At the DFT (LDA) level, a freestanding sheet of GeSb2STe3 shows an average in-plane Young's modulus of the sheet of 89.49 N/m.

At the DFT-PBEsol level, a freestanding sheet of SbVC2 shows an average in-plane Young's modulus of the sheet of 133.1 N/m.

According to DFT-PBE, a freestanding sheet of HfSSe has an average in-plane Young's modulus of the sheet of 71.63 N/m.

According to DFT-PBE, a freestanding sheet of gallium monotelluride has an average in-plane Young's modulus of the sheet of 53.84 N/m.

At the DFT (LDA) level, a freestanding sheet of moly disulfide shows an average in-plane Young's modulus of the sheet of 138.6 N/m.

According to DFT-PBEsol, a freestanding sheet of platinum(IV) selenide has an average in-plane Young's modulus of the sheet of 68.60 N/m.

At the DFT-PBE level, a freestanding sheet of stannic sulfide shows an average in-plane Young's modulus of the sheet of 65.43 N/m.

At the PET-OMAD-S (machine-learned potential) level, a freestanding sheet of calcium diiodide shows an average in-plane Young's modulus of the sheet of 15.13 N/m.

According to DFT-PBE, a freestanding sheet of indium(II) telluride has an average in-plane Young's modulus of the sheet of 39.90 N/m.

At the MACE-MPA-0 (machine-learned potential) level, a freestanding sheet of WSSe shows an average in-plane Young's modulus of the sheet of 122.7 N/m.

At the DFT-PBE level, a freestanding sheet of gallium monosulfide shows an average in-plane Young's modulus of the sheet of 76.51 N/m.

At the PET-OMAD-S (machine-learned potential) level, a sheet of SnSeTe shows an average in-plane Young's modulus of the sheet of 33.91 N/m.

According to DFT-PBE, a freestanding sheet of aluminium nitride has an average in-plane Young's modulus of the sheet of 113.4 N/m.

At the DFT-PBEsol level, a freestanding sheet of indium(II) selenide shows an average in-plane Young's modulus of the sheet of 50.75 N/m.

At the PET-MAD-S 1.6 (machine-learned potential) level, a sheet of HfS2 shows an average in-plane Young's modulus of the sheet of 71.41 N/m.

According to DFT-PBEsol, a freestanding sheet of PtSSe has an average in-plane Young's modulus of the sheet of 72.63 N/m.

According to PET-OMat-S (machine-learned potential), a sheet of TlGeTe has an average in-plane Young's modulus of the sheet of 59.39 N/m.

According to rev-vdW-DF2, a sheet of SbTaC2 has an average in-plane Young's modulus of the sheet of 135.9 N/m.

According to RPBE, a freestanding sheet of stannic selenide has an average in-plane Young's modulus of the sheet of 53.09 N/m.

At the PET-MAD-S 1.6 (machine-learned potential) level, a freestanding sheet of ZrSeTe shows an average in-plane Young's modulus of the sheet of 38.76 N/m.

At the DFT-PBEsol level, a freestanding sheet of ordered PbS0.5Se0.5 (remark: doubtful) shows an average in-plane Young's modulus of the sheet of 42.50 N/m.

At the MACE-MPA-0 (machine-learned potential) level, a freestanding sheet of ordered GeS0.5Se0.5 (remark: doubtful: it relaxed to a cell whose proportions differ from the given one's by over 8%) shows an average in-plane Young's modulus of the sheet of 23.15 N/m.

At the DFT-PBE level, a freestanding sheet of GeIn2Te4 shows an average in-plane Young's modulus of the sheet of 70.70 N/m.

At the DFT-PBEsol level, a freestanding sheet of ZnGeBr6 shows an average in-plane Young's modulus of the sheet of 21.86 N/m.

At the DFT-PBEsol level, a freestanding sheet of platinum ditelluride shows an average in-plane Young's modulus of the sheet of 62.63 N/m.

According to DFT-PBEsol, a freestanding sheet of elemental phosphorus has an average in-plane Young's modulus of the sheet of 54.89 N/m and a max. Γ phonon freq. (computed cell) of 465.1 cm⁻¹.

According to DFT-PBEsol, a sheet of ZrSnS4 has an average in-plane Young's modulus of the sheet of 60.06 N/m.

At the DFT (r2SCAN) level, a sheet of WMoTe4 shows an average in-plane Young's modulus of the sheet of 86.59 N/m.

At the DFT-PBE level, a freestanding sheet of ordered AlSe0.5S0.5 shows an average in-plane Young's modulus of the sheet of 76.36 N/m.

At the DFT-PBEsol level, a freestanding sheet of stannous sulfide shows an average in-plane Young's modulus of the sheet of 49.92 N/m.

According to DFT-PBEsol, a freestanding sheet of ordered GaTe0.5Se0.5 has an average in-plane Young's modulus of the sheet of 64.58 N/m.

At the DFT (LDA) level, a freestanding sheet of stannous telluride shows an average in-plane Young's modulus of the sheet of 54.70 N/m.